DFT results

| formula | symmetry | functional | remark | formation energy [eV/atom] | measured |
|---|---|---|---|---|---|
| RuCo2NiGe2 | P3m1 | HSE06 | doubtful | -0.18 | - |
| potassium copper sulfide K$_3$CuS$_2$ | I4$_1$/amd, No. 141 | PBEsol | - | -0.90 | - |
| scandium magnesium aluminum oxide ScMg$_3$AlO$_6$ | R3m, No. 160 | MACE-MPA-0 (machine-learned potential) | - | -3.06 | - |
| NaHfPO$_5$ | C2/c, No. 15 | r2SCAN | doubtful: two programs disagree under PBEsol | -3.05 | - |
| platinum telluride PtTe | P6$_3$/mmc, No. 194 | RPA@r²SCAN | - | -0.14 | - |
| Ag4SnSb | P4mm | OFR2 | - | 0.04 | - |
| C6H21AlN3P | Cc | HSE06+D3(BJ) | - | -0.15 | - |
| TiS2 | P63/mmc | PET-OMat-S (machine-learned potential) | doubtful: it includes the strain energy of another functional's geometry | -1.14 | TiS2 (α, P-3m1): formation enthalpy -97.3 kcal/mol, or -1.41 eV/atom (298 K) |
| Al-Ni-Cu compound Al$_2$NiCu$_2$ | I4/mmm, No. 139 | RPA@PBEsol | doubtful: it includes the strain energy of another functional's geometry | -0.37 | - |
| lead bismuth oxide PbBi$_2$O$_6$ | P$\bar{3}$1m, No. 162 | LAK | - | -1.08 | - |
| In$_7$GaTe$_3$Se$_5$ | P3m1, No. 156 | rev-vdW-DF2 | - | -0.39 | - |
| Cu-Al compound CuAl | Cmcm, No. 63 | RPA@r²SCAN | - | -0.16 | CuAl (C2/m): formation enthalpy -9.5 kcal/mol (298 K) |